Within r2SCAN meta-GGA, Cl in place of Ni at the Σ = 5 (210) symmetric tilt grain boundary (tilt axis [001]) in fluorite NiSi2 (most stable site, one solute atom per 1.30 nm²) is found to have a r_min(Cl–Si) measured from the solute of 2.07 Å, a QTAIM charge of the Cl solute of -0.86 e and a V_Voronoi of the Cl solute of 19.5 Å³.